First-principles data

Formula; Symmetry; Case; Theory; Lowest optical-branch frequency at the BZ center (negative for an imaginary mode) [cm⁻¹]
CaSe₄Zn₃; Amm2; -; GGA-PBE; 16.60
AsGeMgP; R3m; -; PET-OMAD-S (machine-learned potential); 56.58
1T-SnSe2; P-3m1; +1% uniaxial strain along [1-100]; rev-vdW-DF2; 120.8
Al₂GaLuO₆; R3; -; MACE-MPA-0 (machine-learned potential); 156.5